DFT results

[HSE06] IrSrZn₂ (P6₃/mmc, hexagonal): calculated electronic band gap = 0.00 eV
[SevenNet-l3i5 (machine-learned potential)] ordered Mg₀.₂₅Zn₀.₇₅Se₀.₂₅S₀.₂₅Te₀.₅ (C2, monoclinic): bulk modulus = 50 GPa
[r2SCAN] CoNi₂(110) surface (C2/c, monoclinic), film 10.6 angstroms in thickness: mean nearest-neighbour distance = 2.400 Å, film thickness (nucleus to nucleus) = 9.802 Å, closest atom–atom distance = 2.353 Å
[PET-MAD-S 1.6 (machine-learned potential)] Rh₄Sc₃Zn (R3̄m, rhombohedral), Lu on the Sc site (14-fold site), substitution level 1/12: substitution energy = 0.31 eV
[AM05] AlN(110) surface (P4₂/mnm, tetragonal), film 5.6 angstroms in thickness: VBM depth below vacuum = 5.88 eV; vs expt.: AlN (P63mc): ionisation energy = 9.5 eV (air-exposed epitaxial film, unchanged after sputter and anneal, synchrotron ARUPS)
[r2SCAN] Al₆CoSi₂ (P31m, trigonal), Ni on the Si site, substitution level 1/12: cell length a = 6.560 Å, cell parameter along the c axis = 3.630 Å, avg. dopant–NN distance (9 neighbors) = 2.484 Å, change in cell volume per atom = -0.413 %
[r2SCAN] AgAl₂AuO₄ (C2/m, monoclinic): orientationally averaged effective hole mass (harmonic average) = 0.497 m_e, ΔE_mix vs. P63/mmc AgAlO₂ and P63/mmc AuAlO₂ = -17.48 meV/atom
[r2SCAN] ZrTi3N2 (Amm2), neutral Ti vacancy (site 2 of 2), 24-atom cell, from the pure elements: defect formation energy = 4.07 eV
[r2SCAN] AlAu₈Pd₂ (P1̄, triclinic), neutral Au vacancy (site 4 of 4), periodic cell with 33 atoms: average outward breathing displacement of the defect's nearest neighbours = -0.069 Å, largest displacement of a host atom = 0.164 Å
[rVV10] Bi₃S₄Sb₃Te₅ (P1, triclinic), 2D sheet, 1-layer slab (remark: doubtful): VBM depth below vacuum = 5.39 eV
[GFN1-xTB (tight binding)] ordered Hf₀.₁₂₅Zr₀.₁₂₅Ti₀.₇₅N (Fmmm, orthorhombic): bulk modulus = 227 GPa
[r2SCAN] GeNi, thin (101̄0)-oriented layer, thickness t ≈ 10 Å: WF = 4.68 eV
[PET-OMAD-S (machine-learned potential)] GeS₅Sc₅ (C2/m, monoclinic): cell volume per atom = 19.2 Å3/atom
[PBEsol] Y6Si2SbTe3 (P-1), Ga substituting for Si, 1 in 6: density of states N(E) averaged over approximately EF ± 0.4 eV = 0.287 states/eV per atom
[PBEsol] CoIrNi₂Sc₄(112̄0) surface (R3̄m, rhombohedral), film 8.9 angstroms in thickness: WF = 3.83 eV
[PBEsol] Y3Sc5S8 (R-3m), Bi substituting for Sc (site 1 of 3), 1 in 10: substitution energy = 4.23 eV